Computed values

compound  space group  system  theory  remark  result
BaAu  Pnma  Cu substituting for Au, 1 in 16  DFT-r2SCAN  -  mean density of states in a window of roughly ±0.4 eV centred on E$_{F}$ 0.648 states/eV per atom
Hf5NbN6  P-6m2  O substituting for N (site 3 of 3), 1 in 24  SOGGA  -  mean density of states in a window of roughly ±0.4 eV centred on E$_{F}$ 0.279 states/eV per atom
CaPtGeSi$_{2}$  I4mm  Ge-site Zn (Zn$_{\mathrm{Ge}}$), 1 in 9  DFT-PBEsol  -  mean density of states in a window of roughly ±0.4 eV centred on E$_{F}$ 0.287 states/eV per atom
HfTe$_{3}$  P2$_{1}$/m  Hf-site W (W$_{\mathrm{Hf}}$), 1 in 8  rev-vdW-DF2  -  mean density of states in a window of roughly ±0.4 eV centred on E$_{F}$ 0.310 states/eV per atom
Cs$_{2}$IrClBr$_{5}$  I4mm  -  DFT-r2SCAN  -  mean density of states in a window of roughly ±0.4 eV centred on E$_{F}$ 0.578 states/eV per atom; spin polarisation near the Fermi level -53.04 %; highest spin moment of any atom 0.559 μB
HfFe$_{6}$Zn$_{6}$  C2/m  -  r²SCAN+rVV10  -  mean density of states in a window of roughly ±0.4 eV centred on E$_{F}$ 0.612 states/eV per atom; spin polarisation near the Fermi level -34.83 %; highest spin moment of any atom 2.685 μB
Ta2MoGa  P4/mmm  Sn substituting for Ga, 1 in 8  DFT-r2SCAN  -  mean density of states in a window of roughly ±0.4 eV centred on E$_{F}$ 0.529 states/eV per atom
Pt$_{3}$Al  Pm$\bar{3}$m  Pt-site Ga (Ga$_{\mathrm{Pt}}$), 1 in 24  DFT-r2SCAN  -  mean density of states in a window of roughly ±0.4 eV centred on E$_{F}$ 0.458 states/eV per atom
Ca$_{2}$ScPd$_{4}$Ge$_{3}$  P$\bar{4}$m2  -  DFT-PBEsol  -  mean density of states in a window of roughly ±0.4 eV centred on E$_{F}$ 0.580 states/eV per atom
Ba$_{8}$AuIn$_{2}$  C2/m  -  r²SCAN+D4+SOC  -  mean density of states in a window of roughly ±0.4 eV centred on E$_{F}$ 0.914 states/eV per atom
RhPtPdSn  Pmmm  neutral Sn vacancy, 32-atom cell  DFT-r2SCAN  -  mean density of states in a window of roughly ±0.4 eV centred on E$_{F}$ 0.849 states/eV per atom
B2 PdCu  Pm$\bar{3}$m  Cu-site Si (Si$_{\mathrm{Cu}}$), 12.5% Si  r²SCAN+SOC  -  mean density of states in a window of roughly ±0.4 eV centred on E$_{F}$ 0.279 states/eV per atom
Ti$_{2}$In$_{5}$  P4/mbm  Ti-site Zr (Zr$_{\mathrm{Ti}}$), 1 in 8  r²SCAN+SOC  -  mean density of states in a window of roughly ±0.4 eV centred on E$_{F}$ 0.621 states/eV per atom
TiGa$_{6}$  P6$_{3}$/mmc  neutral antisite Ti on the Ga sublattice (Ti$_{\mathrm{Ga}}$) (site 1 of 2), 28-atom cell  DFT-PBEsol  doubtful: the average over energy may be far from the value at the Fermi level itself, and can even change the other way  mean density of states in a window of roughly ±0.4 eV centred on E$_{F}$ 0.426 states/eV per atom
Ba$_{2}$GaSn$_{6}$  Fm$\bar{3}$m  Ga-site Al (Al$_{\mathrm{Ga}}$), 1 in 4  DFT-r2SCAN  -  mean density of states in a window of roughly ±0.4 eV centred on E$_{F}$ 0.502 states/eV per atom
SrMnNiGe$_{2}$  I$\bar{4}$m2  neutral Sr self-interstitial (Sr$_{\mathrm{i}}$), 25-atom cell  DFT-PBEsol  -  mean density of states in a window of roughly ±0.4 eV centred on E$_{F}$ 0.602 states/eV per atom; spin polarisation near the Fermi level -15.70 %; M$_{tot}$ per cell 12.55 μB; highest spin moment of any atom 2.684 μB
YIrZn  Cmcm  neutral antisite Zn on the Ir sublattice (Zn$_{\mathrm{Ir}}$), 36-atom cell  OFR2  -  mean density of states in a window of roughly ±0.4 eV centred on E$_{F}$ 0.481 states/eV per atom
Sc2TiGa9  P4/mmm  neutral Ga vacancy (site 2 of 4), 24-atom cell  DFT-PBEsol  -  mean density of states in a window of roughly ±0.4 eV centred on E$_{F}$ 0.386 states/eV per atom
ScHfGa$_{6}$  P4/mmm  neutral antisite Sc on the Ga sublattice (Sc$_{\mathrm{Ga}}$) (next to 8 Ga and 4 Hf), 32-atom cell  DFT-r2SCAN  -  mean density of states in a window of roughly ±0.4 eV centred on E$_{F}$ 0.356 states/eV per atom
TiNb$_{15}$  Pm$\bar{3}$m  neutral Nb vacancy (V$_{\mathrm{Nb}}$) (site 1 of 4), 32-atom cell  r²SCAN+SOC  -  mean density of states in a window of roughly ±0.4 eV centred on E$_{F}$ 1.259 states/eV per atom
Y6PtTe3S2  C2/m  Cl substituting for S, 1 in 8  DFT-HSE06  -  mean density of states in a window of roughly ±0.4 eV centred on E$_{F}$ 0.320 states/eV per atom
Ti$_{2}$Rh  I4/mmm  Rh-site Ga (Ga$_{\mathrm{Rh}}$), 1 in 9  r²SCAN+SOC  -  mean density of states in a window of roughly ±0.4 eV centred on E$_{F}$ 0.593 states/eV per atom
TiHf$_{5}$NbC$_{7}$  Cm  C-site B (B$_{\mathrm{C}}$) (site 2 of 7), 1 in 21  DFT (LDA)  -  mean density of states in a window of roughly ±0.4 eV centred on E$_{F}$ 0.196 states/eV per atom
RuPb$_{2}$  P4$_{2}$/mnm  -  DFT-HSE06  -  mean density of states in a window of roughly ±0.4 eV centred on E$_{F}$ 0.325 states/eV per atom
TaWN2  P3m1  -  DFT-r2SCAN  -  mean density of states in a window of roughly ±0.4 eV centred on E$_{F}$ 0.558 states/eV per atom
MgFeIr$_{2}$  Fm$\bar{3}$m  neutral antisite Ir on the Mg sublattice (Ir$_{\mathrm{Mg}}$), 32-atom cell  DFT-r2SCAN  -  mean density of states in a window of roughly ±0.4 eV centred on E$_{F}$ 0.413 states/eV per atom; spin polarisation near the Fermi level 30.08 %; M$_{tot}$ per cell 35.13 μB; highest spin moment of any atom 3.486 μB
Sr$_{3}$Mn$_{2}$FeO$_{9}$  P3m1  Sr-site Na (Na$_{\mathrm{Sr}}$) (site 2 of 3), 1 in 9  DFT-r2SCAN  doubtful  mean density of states in a window of roughly ±0.4 eV centred on E$_{F}$ 0.191 states/eV per atom
AgCr4MnSe8  I-4m2  As substituting for Se (next to 3 Cr and 1 Mn), 1 in 16  DFT-r2SCAN  -  mean density of states in a window of roughly ±0.4 eV centred on E$_{F}$ 0.264 states/eV per atom; spin polarisation near the Fermi level 64.97 %; M$_{tot}$ per cell 31 μB; highest spin moment of any atom 4.295 μB
AgCu$_{8}$Sn$_{3}$  C2  neutral antisite Ag on the Sn sublattice (Ag$_{\mathrm{Sn}}$) (next to 12 Cu), 48-atom cell  r²SCAN+rVV10+SOC  -  mean density of states in a window of roughly ±0.4 eV centred on E$_{F}$ 0.261 states/eV per atom
Pt$_{3}$Ni$_{7}$  Pmm2  Ni-site Cu (Cu$_{\mathrm{Ni}}$) (site 3 of 7), 1 in 28  DFT-PBEsol  -  mean density of states in a window of roughly ±0.4 eV centred on E$_{F}$ 1.486 states/eV per atom; spin polarisation near the Fermi level -46.93 %; M$_{tot}$ per cell 19.94 μB; highest spin moment of any atom 0.709 μB
Ba$_{5}$Al$_{6}$  P$\bar{6}$m2  Ba-site Rb (Rb$_{\mathrm{Ba}}$) (5-fold site), 1 in 15  DFT-PBEsol  -  mean density of states in a window of roughly ±0.4 eV centred on E$_{F}$ 0.659 states/eV per atom
Rh$_{7}$Ga  Fm$\bar{3}$m  -  r²SCAN+SOC  -  mean density of states in a window of roughly ±0.4 eV centred on E$_{F}$ 0.990 states/eV per atom